bare (111)-oriented platinum surface, C atom (in CH3Al; bonded to 3 H and Al) of reacted AlMe3 (split into CH3Al (on Pt) and 2 × CH3 (on Pt)), adsorbed at an areal density of 0.94/nm²; PBEsol ΔSCF on r2SCAN+rVV10 geometries (remark: its lab check passed, but had no case like this; other products may be lower); C 1s core-level binding energy relative to EF (calibrated against one experimental peak) 283.32 eV
bare (110)-oriented molybdenum surface, C atom (in C14H20HfO; bonded to H, 2 C and Hf; one of 3 alike) of reacted Hf(MeCp)2Me(OMe) (rearranged), adsorbed at an areal density of 0.65/nm²; r2SCAN ΔSCF on r2SCAN+rVV10 geometries (remark: its lab check passed, but had no case like this; other products may be lower); C 1s core-level binding energy relative to EF (calibrated against one experimental peak) 284.58 eV
Si(100)-(2×1) with one OH and one H coadsorbed on each dimer in a non-alternating arrangement along the row, C atom (bonded to 3 H and N; one of 6 alike) of intact adsorbed Al(NMe2)3, adsorbed at an areal density of 0.85/nm²; PBEsol ΔSCF on r2SCAN+rVV10 geometries (remark: its lab check passed, but had no case like this; the surface is metastable, as it has a lower form; at best metastable, as a reacted form is lower); C 1s BE (vs. E_vac of the adsorbate-free surface, one-point calibration to experiment) 289.76 eV
silylated SiO2 (α-cristobalite, (101) face) with 2.4 –OSi(CH₃)₃ and 2.4 residual OH per nm², C atom (in a molecule with no bond to the surface; bonded to H and 2 N; C-N 1.32 to 1.35 Å) of intact adsorbed 1,2,4-triazole, adsorbed at an areal density of 0.61/nm²; r2SCAN ΔSCF on r2SCAN+rVV10 geometries (remark: its lab check passed, but had no case like this; one of several forms of this termination); C 1s BE (vs. E_vac of the adsorbate-free surface, one-point calibration to experiment) 291.23 eV
amorphous InGaZnO4 with 6.9 OH groups/nm², C atom (in C12H33N4Zr; bonded to 3 H and N; one of 4 alike) of reacted Zr(NEtMe)4 (turned into C12H33N4Zr (with H from the slab, on Ga and O)), adsorbed at an areal density of 0.43/nm²; PBEsol ΔSCF on r2SCAN+rVV10 geometries (remark: its lab check passed, but had no case like this; one small patch, and a learned potential made the glass; the surface is metastable, as it has a lower form; other products may be lower); C 1s BE (vs. E_vac of the adsorbate-free surface, one-point calibration to experiment) 289.89 eV
hydroxylated anatase TiO2(001) surface (4.7 terminal OH/nm²), C atom (in C4H13N2Si; bonded to 3 H and N; 4.1 Å above the adsorbate-free surface's top heavy atom; one of 3 alike) of the adsorbed product of the step O-H* + SiH(NMe2)3 → O-SiH(NMe2)2* + HNMe2, adsorbed at an areal density of 0.78/nm²; HSE06 ΔSCF on r2SCAN+rVV10 geometries (remark: its lab check passed, but had no case like this; the real surface's full reconstruction is left out; the product may have lower forms); C 1s BE (vs. E_vac of the adsorbate-free surface, one-point calibration to experiment) 291.46 eV
bare GaN(10-10), C atom (bonded to 3 H and Al; one of 2 alike) of intact adsorbed AlMe2Cl, coverage 1.01 per nm²; PBEsol ΔSCF on r2SCAN+rVV10 geometries (remark: its lab check passed, but had no case like this; at best metastable, as a reacted form is lower); C 1s BE (vs. E_vac of the adsorbate-free surface, one-point calibration to experiment) 287.90 eV
Si0.5Ge0.5(100) with all dimers as OH–Si–Ge–H, alternating in orientation along the row, C atom (in C8H25HfN4; bonded to 3 H and N; C-N 1.44 Å; one of 6 alike) of reacted Hf(NMe2)4 (turned into C8H25HfN4 (with H from the slab, on O)), adsorbed at an areal density of 0.82/nm²; PBEsol ΔSCF on r2SCAN+rVV10 geometries (remark: its lab check passed, but had no case like this; one random arrangement of the alloy; other products may be lower); C 1s BE (vs. E_vac of the adsorbate-free surface, one-point calibration to experiment) 290.21 eV
hydroxylated α-Al2O3(0001), with 15.3 bridging OH per nm², C atom (in a molecule with no bond to the surface; bonded to 3 H and C; one of 6 alike) of intact adsorbed 2,2,6,6-tetramethyl-3,5-heptanedione (enol), coverage 0.73 per nm²; PBEsol ΔSCF on r2SCAN+rVV10 geometries (remark: its lab check passed, but had no case like this); C 1s BE (vs. E_vac of the adsorbate-free surface, one-point calibration to experiment) 289.68 eV
(-111)-oriented monoclinic ZrO2 after surface hydroxylation (4.5 × 10¹⁴ OH/cm² in bridging sites), C atom (bonded to 2 N, and to Zr of the surface) of intact adsorbed 1,3-dimethylimidazol-2-ylidene, adsorbed at an areal density of 0.75/nm²; r2SCAN ΔSCF on r2SCAN+rVV10 geometries (remark: its lab check passed, but had no case like this; a bond of the surface opens); C 1s BE (vs. E_vac of the adsorbate-free surface, one-point calibration to experiment) 290.38 eV
hydroxylated hexagonal La2O3(0001), with 10.0 OH per nm², C atom (in C6H17N2OZr; bonded to 3 H and N; one of 2 alike) of the adsorbed product of the step O-Zr(NEtMe)3* + H2O → O-Zr(NEtMe)2(OH)* + HNEtMe (earlier: Zr(NEtMe)4 binds at O-H and loses NEtMe as HNEtMe), coverage 0.83 per nm²; r2SCAN ΔSCF on r2SCAN+rVV10 geometries (remark: its lab check passed, but had no case like this; one of several forms of this termination; the surface is metastable, as it has a lower form; the product may have lower forms; a little less sure, as it converged slowly); C 1s BE (vs. E_vac of the adsorbate-free surface, one-point calibration to experiment) 289.25 eV
clean β-Si3N4(0001) surface, C atom (in C6H18N3Si; bonded to 2 H and N, and to Si of the surface) of reacted SiH(NMe2)3 (split into C6H18N3Si (on N and Si) and H (on N)), adsorbed at an areal density of 0.67/nm²; HSE06 ΔSCF on r2SCAN+rVV10 geometries (remark: its lab check passed, but had no case like this; the surface is metastable, as it has a lower form; other products may be lower); C 1s BE (vs. E_vac of the adsorbate-free surface, one-point calibration to experiment) 290.34 eV
Ir(111), with a quarter layer of O in fcc hollows (2×2), C atom (bonded to O and Co, and to Ir of the surface; one of 2 alike) of intact adsorbed CoCp(CO)2, coverage 0.98 per nm²; PBEsol ΔSCF on r2SCAN+rVV10 geometries (remark: its lab check passed, but had no case like this; at best metastable, as a reacted form is lower; a bond of the surface opens); C 1s core-level binding energy relative to EF (calibrated against one experimental peak) 285.91 eV
bare Rh(111), C atom (in C8H13Pt; bonded to 3 H and Pt; C-Pt 2.05 Å) of the adsorbed product of the step Pt(MeCp)Me3 → Pt(MeCp)Me2* + Me*, coverage 1.01 per nm²; r2SCAN ΔSCF on r2SCAN+rVV10 geometries (remark: its lab check passed, but had no case like this; the product may have lower forms; a charge-transfer final state, so the main line may lie higher); C 1s core-level binding energy relative to EF (calibrated against one experimental peak) 283.42 eV
AlN(0001) surface with three F atoms per four surface Al atoms, C atom (bonded to 3 H and N; C-N 1.45 Å; one of 6 alike) of intact adsorbed Hf(NMe2)4, adsorbed at an areal density of 1.00/nm²; r2SCAN ΔSCF on r2SCAN+rVV10 geometries (remark: its lab check passed, but had no case like this; the slab has an unscreened polarization field; partly dissociated, with a bond stretched by over 18%; the slab's own field lowers the top's lines by roughly 0.55 eV against the substrate's; a bond of the surface opens); C 1s BE (vs. E_vac of the adsorbate-free surface, one-point calibration to experiment) 291.26 eV
clean (100) facet of the cubic polymorph of TaN (distorted structure), C atom (bonded to 3 H and C; one of 6 alike) of intact adsorbed SiH2(NHtBu)2, adsorbed at an areal density of 0.65/nm²; PBEsol ΔSCF on r2SCAN+rVV10 geometries (remark: its lab check passed, but had no case like this; the thin slab distorts; the surface is metastable, as it has a lower form; the slab is probably too thin, so it may be 0.4 eV off; the hole is probably overscreened in this small cell); C 1s core-level binding energy relative to EF (calibrated against one experimental peak) 286.09 eV